Simulation summary

PET-OMat-S+D3(BJ) (machine-learned potential) predicts that ZrSn2S3Se3 (P3m1) (-1% isotropic strain within the (0001) plane) has an average volume per atom of 23.7 Å3/atom.